{"compound": "(2×2)-O/Ru(0001) (0.25 ML, hcp hollow)", "system": "surface Ru atom (bonded to 9 Ru, and to Cl of the adsorbate; 1.2 Å below the adsorbate-free surface's top heavy atom; one of 2 alike) beside intact adsorbed ZrCl4, coverage 0.99 per nm²", "method": "r2SCAN+rVV10", "d_min(Ru–Ru) [Å]": 2.59, "maximum bond distance r_max(Ru–Ru) [Å]": 2.73, "r(Ru_surf–Cl_ads) [Å]": 2.48}